Formula	Symmetry	Functional	Remark	Result
ZnCdCu2F8	I422	PBE	doubtful	directionally averaged hole effective mass (harmonic mean) 1.945 mₑ
InAlS3	R3c	PBEsol	-	directionally averaged hole effective mass (harmonic mean) 0.671 mₑ
monoclinic Ga3Al2As3P2	Cm, no. 8	PBE+D3(BJ)	-	directionally averaged hole effective mass (harmonic mean) 0.199 mₑ; alloy formation enthalpy from the Cm parent compounds Ga3Al2P5 and Ga3Al2As5 9.193 meV atom⁻¹
HfZrSiGeO8	I-4m2	LDA	-	directionally averaged hole effective mass (harmonic mean) 2.622 mₑ; alloy formation enthalpy from the I-4m2 parent compounds HfZrSi2O8 and HfZrGe2O8 6.511 meV atom⁻¹
orthorhombic Sc4InN5	Immm, no. 71	PBE	-	directionally averaged hole effective mass (harmonic mean) 0.458 mₑ; VRH shear modulus G 131.7 GPa; Young's modulus (Voigt–Reuss–Hill average) 321.0 GPa
SnSi2Ge3	Pmn21	LAK	-	directionally averaged hole effective mass (harmonic mean) 0.218 mₑ
monoclinic InGaAlSbAs2	Pm, no. 6	r2SCAN	-	directionally averaged hole effective mass (harmonic mean) 0.130 mₑ; alloy formation enthalpy from the Pm parent compounds InGaAlAs3 and InGaAlSb3 33.30 meV atom⁻¹
monoclinic Sb4S3Te3	Cm, no. 8	r2SCAN+D3(BJ)-ATM	-	directionally averaged hole effective mass (harmonic mean) 0.224 mₑ
monoclinic NaLiY2Se4	C2/m, no. 12	PBE	-	directionally averaged hole effective mass (harmonic mean) 0.513 mₑ
orthorhombic AlIn3P2As2	Fmm2, no. 42	PBE+D4	-	directionally averaged hole effective mass (harmonic mean) 0.125 mₑ
Ni2Cl3Br	C2/m	PBE	-	directionally averaged hole effective mass (harmonic mean) 1.019 mₑ; maximum site-projected spin moment 1.477 Bohr magnetons
monoclinic YAl3P2N2	Cm, no. 8	vdW-DF-C09	-	directionally averaged hole effective mass (harmonic mean) 0.513 mₑ; alloy formation enthalpy from the Cm parent compounds YAl3N4 and YAl3P4 40.99 meV atom⁻¹